First-principles data

formula	system	method	remark	bond length O-C (to the surface) [Å]	bond length O-Si (to the surface) [Å]	hydrogen-bond length from H to its acceptor (accepted from O) [Å]	height above the adsorbate-free surface's top heavy atom [Å]
α-cristobalite SiO₂(101) slab terminated by 2.4 Me3SiO and 2.4 OH groups per nm² of surface	O atom (bonded to C and Si of the surface; accepting an H bond from O) of reacted atomic O (turned into CH3O (with CH3 from the slab, on Si)), areal coverage of 0.61 per square nanometer	r2SCAN+rVV10	one of several forms of this termination; other products may be lower	1.43	1.66	1.68	-2.1